First-principles data

| Compound | Space group | Case | Theory | Result |
|---|---|---|---|---|
| Mg4Zr5 | I4/mmm | (100)-oriented surface, film thickness 9.4 Å | r²SCAN | surface energy 1.58 J/m2 |
| AlAs5B2Ga2 | R3m | (11-20)-oriented surface, film thickness 5.6 Å | PET-OMAD-S (machine-learned potential) | surface energy 0.58 J/m2 |
| Fe4P2Sc | P4_2/mnm | Ru_Fe defect, 1/16 substitution | HSEsol | density of states within about 0.4 eV of the Fermi level 0.289 states/eV per atom; spin polarisation near the Fermi level -37.01 %; net spin moment of the cell 41.24 μB; largest spin moment on one atom 3.039 μB |
| CaGa2Ni | Cmcm | (110)-oriented surface, film thickness 7.4 Å | r2SCAN+SOC | calculated band gap 0.00 eV |